Calculated properties

| Formula | Symmetry | System | Method | Remark | Result |
|---|---|---|---|---|---|
| AgS4Cl | I41/amd | - | WC | doubtful: the cell's symmetry or starting geometry may have kept it from a lower structure | electronic DOS in a window of about ±0.4 eV centered on the Fermi energy 0.730 states/eV per atom |
| Au5 Rb1 | P6/mmm | sheared by +5.4% between the [1-100] and [11-20] axes | DFT-r2SCAN | - | electronic DOS in a window of about ±0.2 eV centered on the Fermi energy 0.202 states/eV per atom; energy relative to the unstrained structure 4.994 meV per atom; σ_shear 1.363 GPa |
| ordered CsAgSi0.5Ge0.5O3 | C2 | - | DFT-PBEsol | - | hole effective mass (harmonic mean over directions) 1.149 m0 |
| C3 Si2 Sn1 | P3m1 | - | SevenNet-l3i5 (machine-learned potential) | without LO-TO splitting | highest-frequency Γ mode without LO–TO splitting 911 1/cm |